Simulation summary

We ran vdW-DF-cx on ordered Sr0.25Ca0.75Po (Pm-3m) (+1.5% (110) biaxial strain, out-of-plane dimension fixed) and found that its calculated smallest direct gap is 1.690 eV. When ZrMnO4 (P21/c) is calculated with PBEsol, the net magnetic moment is 0.00 μB per atom. When S2 Sc3 Se2 (C2/m) is calculated with r²SCAN, the mean distance from the Sc site to its first shell of neighbours is 2.813 Å. We ran PBEsol on Hf2FeCo (P4/mmm) and found that its orbital moment of the most magnetic element is 0.009 μB.